Computed values

In2Ga7BN10 (P1) / vdW-DF-cx (remark: doubtful: it includes the strain energy of another functional's geometry) / enthalpy of mixing ΔH_mix from the Cm end members InGa₄N₅ and InB₄N₅: 44.63 meV atom⁻¹